Calculated properties

Within WC, Li2CuPS4 (I-42m) is found to have a computed Eg of 1.67 eV.

Cd6ZrO8 (Fm-3m) (P = 2 GPa) was studied in PBEsol, where its computed Eg equals 0.15 eV.

Mn2CP2O2 (C2/m) was studied in PBEsol+DMFT, where its largest long-lived d-shell local moment in the paramagnetic state equals 4.273 μB and its instantaneous d-shell moment (maximum over sites) equals 4.369 μB.

Within mTASK, S (P3221) (+1.5% uniaxial strain along [0001]) is found to have a computed Eg of 3.19 eV. In experiments on unstrained S (Fddd), the band gap is 2.6 eV (300 K).